With PET-MAD-S 1.6 (machine-learned potential), we obtain for Ba₂Ag₂BiSb (P6̄m2, hexagonal) ((1,1) superlattice) a volume of 33 Å³/atom.
Calculations on ZrSnO4 (Pmmn) (2 + 2 superlattice) with HSE yield a calculated band gap of 3.6 eV.